{"formula": "monoclinic LiMoF4", "sg": "#14", "case": "temperature: 300", "xc": "r2SCAN+U+rVV10", "remark": "without scattering by spins", "largest eigenvalue of κ_lat (r2SCAN+U, phonon BTE, T = 300 K) [W/m·K]": 3.48, "directionally averaged isotopically pure lattice thermal conductivity κ_lat at 300 K from the Boltzmann transport equation with r²SCAN+U [W/m·K]": 2.82, "a-axis lattice thermal conductivity κ_lat at 300 K (r2SCAN+U, phonon BTE) [W/m·K]": 2.33, "r2SCAN+U phonon thermal conductivity in the b direction at 300 K from the Boltzmann transport equation [W/m·K]": 2.81, "phonon thermal conductivity in the c direction at 300 K from the BTE with r2SCAN+U force constants [W/m·K]": 3.48}